aqueous cleavage of the Si-F bond of Si(OSiH3)3-F (a cluster model of fluorinated SiO2) by H3PO4, microsolvated by 3 extra waters, 1 mol/L etchant, associative route | ωB97M-V/SMD//B3LYP-D4 (remark: this method missed its lab check; in ωB97M-V/SMD it lies below a neighboring minimum, so is no barrier from that side) | ΔG‡(TS1) vs. separated reactants (Si–O formation, 25 °C): 48.0 kJ mol⁻¹